DFT results

LDA run on CoNi3Si8 in Pmmm, no. 47, +2.25% [001]/[100] shear strain finished: mean NN distance = 2.292 Å, shortest Si–neighbor distance in the first coordination shell = 2.281 Å
PBEsol run on CuPd5P2As2 in Fmm2, no. 42, +2.4% (010) biaxial strain, out-of-plane dimension fixed finished: mean NN distance = 2.412 Å, shortest Cu–neighbor distance in the first coordination shell = 2.392 Å, maximum first-shell Cu–neighbour separation r_max = 2.920 Å
PBE run on Nb2CN in Pmmm, no. 47, +2.25% strain along [010], no Poisson relaxation finished: mean NN distance = 2.214 Å, shortest C–neighbor distance in the first coordination shell = 2.193 Å, maximum first-shell C–neighbour separation r_max = 2.252 Å
r2SCAN run on Ga2Al2SiO8 in Cm, +1.5% biaxial strain in the (001) plane, other dimensions held finished: mean NN distance = 1.805 Å, shortest Ga–neighbor distance in the first coordination shell = 1.824 Å, maximum first-shell Ga–neighbour separation r_max = 2.182 Å